We ran WC on the point defect Li_Mg (site 1 of 2) in CaMg6Y (space group P4/mmm) (1 of 24 replaced) and found that its density of states N(E) averaged over approximately E_F ± 0.4 eV is 0.760 states/eV per atom.
When Y3Pd2Ga (space group P4/mmm) is calculated with HSE06, the density of states N(E) averaged over approximately E_F ± 0.4 eV is 0.461 states/eV per atom.
When Al substituting for Sn in Sr3In2Sn2 (space group Immm) (1 in 10) is calculated with PBEsol (remark: doubtful: it relaxed to a cell whose proportions differ from the given one's by over 8%), the density of states N(E) averaged over approximately E_F ± 0.4 eV is 0.396 states/eV per atom.
When the point defect F_i^0 in Cs2TcF6 (space group P-3m1) (27-atom host supercell) is calculated with TM, the density of states N(E) averaged over approximately E_F ± 0.4 eV is 0.797 states/eV per atom.
When Sr3Au2Al7 (space group R-3m) is calculated with HSE06, the density of states N(E) averaged over approximately E_F ± 0.4 eV is 0.339 states/eV per atom.
We ran HSE03 on the point defect Bi_Hf (3-fold site) in Hf8C4N (space group R-3m) (1 of 16 replaced) and found that its density of states N(E) averaged over approximately E_F ± 0.4 eV is 0.344 states/eV per atom.
We ran r2SCAN on the point defect Pt_Au^0 in BaMg2PtAu (space group I4mm) (25-atom host supercell) and found that its density of states N(E) averaged over approximately E_F ± 0.4 eV is 0.387 states/eV per atom.
We ran BEEF-vdW on the point defect Pd_Cu in Co3Cu (space group P-6m2) (doped with 12.5% palladium) and found that its density of states N(E) averaged over approximately E_F ± 0.4 eV is 0.927 states/eV per atom, its spin polarization ratio near the Fermi energy is -65.31 %, its net μ_spin per cell is 39.27 μB and its largest on-site spin moment is 1.690 μB.
We ran r2SCAN+SOC on Au3In2Sb (space group Cmcm) and found that its density of states N(E) averaged over approximately E_F ± 0.4 eV is 0.356 states/eV per atom.
We ran HSE06 on the point defect Nb_Ti in HfZrTiNi4As4 (space group Pm) (1 of 4 replaced) and found that its density of states N(E) averaged over approximately E_F ± 0.4 eV is 0.238 states/eV per atom.
We ran SCAN on Cd substituting for Mo in Mo3Al2C (space group P4132) (1 in 12) and found that its density of states N(E) averaged over approximately E_F ± 0.4 eV is 0.557 states/eV per atom.
We ran HSE06 on the point defect Ca_La^0 in Ca2LaAlN (space group P4/mmm) (30-atom host supercell) and found that its density of states N(E) averaged over approximately E_F ± 0.4 eV is 0.562 states/eV per atom.
We ran HISS on HfZr2Ta3N6 (space group P3m1) and found that its density of states N(E) averaged over approximately E_F ± 0.4 eV is 0.235 states/eV per atom.
When SrPdGa2Si (space group C2) is calculated with r2SCAN, the density of states N(E) averaged over approximately E_F ± 0.4 eV is 0.313 states/eV per atom, the G_Hill is 38.64 GPa, the Hill-averaged Young's modulus is 99.97 GPa, the VRH Poisson's ratio is 0.294, the longitudinal sound velocity v_l (polycrystalline) is 4.619 km s⁻¹ and the transverse sound velocity v_t of the polycrystalline aggregate is 2.497 km s⁻¹.
We ran r2SCAN+rVV10 on the point defect Rh_Sc^0 in ScRh2NiB (space group P4/mmm) (30-atom host supercell) and found that its density of states N(E) averaged over approximately E_F ± 0.4 eV is 0.474 states/eV per atom, its spin polarization ratio near the Fermi energy is -30.17 %, its net μ_spin per cell is 3.606 μB and its largest on-site spin moment is 1.758 μB.
When Br substituting for S in Pt2AgS4 (space group I41/amd) (1 in 16) is calculated with HSE06, the density of states N(E) averaged over approximately E_F ± 0.4 eV is 0.265 states/eV per atom.
When Ni5SiAs (space group P4/mmm) is calculated with rVV10, the density of states N(E) averaged over approximately E_F ± 0.4 eV is 0.537 states/eV per atom.
We ran HSE06 on MgYPt2P2 (space group P63/mmc) and found that its density of states N(E) averaged over approximately E_F ± 0.4 eV is 0.287 states/eV per atom.
When the point defect Al_Nb (next to 6 S) in Nb2Pt3S6Se4 (space group P3m1) (1 of 6 replaced) is calculated with rVV10, the density of states N(E) averaged over approximately E_F ± 0.4 eV is 0.337 states/eV per atom.
We ran vdW-DF3-opt2 on the point defect Y_Zr in Ba3Zr2TaO9 (space group P-3m1) (1 of 4 replaced) and found that its density of states N(E) averaged over approximately E_F ± 0.4 eV is 0.145 states/eV per atom.
We ran LDA on Co2Al5 (space group P63/mmc) and found that its density of states N(E) averaged over approximately E_F ± 0.4 eV is 0.282 states/eV per atom.
We ran r2SCAN on a neutral Ni vacancy (12-fold site) in SrNi6P2 (space group P4/mmm) (36-atom cell) and found that its density of states N(E) averaged over approximately E_F ± 0.4 eV is 0.899 states/eV per atom, its spin polarization ratio near the Fermi energy is -26.70 % and its largest on-site spin moment is 0.883 μB.
When Mg3Ir2ZnSi2 (space group P3m1) is calculated with PBEsol, the density of states N(E) averaged over approximately E_F ± 0.4 eV is 0.251 states/eV per atom.
When Zr3Rh2PdAl3 (space group P31m) is calculated with HSE06, the density of states N(E) averaged over approximately E_F ± 0.4 eV is 0.364 states/eV per atom.